Simulation summary

pyrochlore Lu2O7Sn2 was studied in a calculation of effective masses (r2SCAN on HSE06's structure, without spin-orbit coupling), where its splitting between the spin-up and spin-down conduction band minima equals 0.00 eV, its splitting between the lowest and next conduction bands at the conduction band minimum equals 2.05 eV, its smallest energy separation to the next band among states near the valence band maximum equals 0.00 eV, its mh* along the lightest direction equals 1.89 m_e, its mh* along the heaviest direction equals 1.89 m_e and its absolute VBM offset between spin channels equals 0.00 eV.
Within a calculation of effective masses (r2SCAN on HSE06's structure, without spin-orbit coupling), Ca2O7Sb2 (Imma) is found to have a splitting between the spin-up and spin-down conduction band minima of 0.00 eV, a splitting between the lowest and next conduction bands at the conduction band minimum of 3.10 eV, a smallest energy separation to the next band among states near the valence band maximum of 0.03 eV, a mh* along the lightest direction of 1.54 m_e, a mh* along the heaviest direction of 8.80 m_e and an absolute VBM offset between spin channels of 0.00 eV.
O5SbTa (Cc) was studied in a calculation of effective masses (r2SCAN on HSE06's structure, without spin-orbit coupling), where its splitting between the spin-up and spin-down conduction band minima equals 0.00 eV, its splitting between the lowest and next conduction bands at the conduction band minimum equals 0.63 eV, its smallest energy separation to the next band among states near the valence band maximum equals 0.10 eV, its mh* along the lightest direction equals 3.88 m_e, its mh* along the heaviest direction equals 17.5 m_e and its absolute VBM offset between spin channels equals 0.00 eV.
Within a calculation of effective masses (r2SCAN on HSE06's structure, without spin-orbit coupling), Ge2N2O (Cmc21) is found to have a splitting between the spin-up and spin-down conduction band minima of 0.00 eV, a splitting between the lowest and next conduction bands at the conduction band minimum of 2.13 eV, a smallest energy separation to the next band among states near the valence band maximum of 0.00 eV, a mh* along the lightest direction of 1.57 m_e, a mh* along the heaviest direction of 14.29 m_e and an absolute VBM offset between spin channels of 0.00 eV.
Within a calculation of effective masses (r2SCAN on HSE06's structure, without spin-orbit coupling), I2Sr (P42/mnm) is found to have a splitting between the spin-up and spin-down conduction band minima of 0.00 eV, a splitting between the lowest and next conduction bands at the conduction band minimum of 0.24 eV, a smallest energy separation to the next band among states near the valence band maximum of 0.22 eV, a mh* along the lightest direction of 1.58 m_e, a mh* along the heaviest direction of 2.04 m_e and an absolute VBM offset between spin channels of 0.00 eV.
SnP2O7 (P212121) was studied in a calculation of effective masses (r2SCAN on HSE06's structure, without spin-orbit coupling), where its splitting between the spin-up and spin-down conduction band minima equals 0.00 eV, its splitting between the lowest and next conduction bands at the conduction band minimum equals 1.51 eV, its smallest energy separation to the next band among states near the valence band maximum equals 0.00 eV, its mh* along the lightest direction equals 3.93 m_e, its mh* along the heaviest direction equals 7.94 m_e and its absolute VBM offset between spin channels equals 0.00 eV.
Zn2BeSe2Br2 (P-4m2) was studied in a calculation of effective masses (r2SCAN on HSE06's structure, without spin-orbit coupling), where its splitting between the spin-up and spin-down conduction band minima equals 0.00 eV, its splitting between the lowest and next conduction bands at the conduction band minimum equals 0.86 eV, its smallest energy separation to the next band among states near the valence band maximum equals 0.00 eV, its mh* along the lightest direction equals 0.83 m_e, its mh* along the heaviest direction equals 5.19 m_e and its absolute VBM offset between spin channels equals 0.00 eV.
Within a calculation of effective masses (r2SCAN on HSE06's structure, without spin-orbit coupling), GaLiO3Zn (C222) is found to have a splitting between the spin-up and spin-down conduction band minima of 0.00 eV, a splitting between the lowest and next conduction bands at the conduction band minimum of 3.63 eV, a smallest energy separation to the next band among states near the valence band maximum of 0.02 eV, a mh* along the lightest direction of 2.00 m_e, a mh* along the heaviest direction of 3.56 m_e and an absolute VBM offset between spin channels of 0.00 eV.
Bi2(SeO3)2(SeO4) (C2/c) was studied in a calculation of effective masses (r2SCAN on HSE06's structure, without spin-orbit coupling), where its splitting between the spin-up and spin-down conduction band minima equals 0.00 eV, its splitting between the lowest and next conduction bands at the conduction band minimum equals 0.25 eV, its smallest energy separation to the next band among states near the valence band maximum equals 0.00 eV, its mh* along the lightest direction equals 4.85 m_e, its mh* along the heaviest direction equals 14.83 m_e and its absolute VBM offset between spin channels equals 0.00 eV.
Within a calculation of effective masses (r2SCAN on HSE06's structure, without spin-orbit coupling), Al2OSe2 (P-3m1) is found to have a splitting between the spin-up and spin-down conduction band minima of 0.00 eV, a splitting between the lowest and next conduction bands at the conduction band minimum of 0.70 eV, a smallest energy separation to the next band among states near the valence band maximum of 0.00 eV, a mh* along the lightest direction of 0.69 m_e, an absolute VBM offset between spin channels of 0.00 eV and an energy separation to the next band at the valence band maximum of 0.00 eV.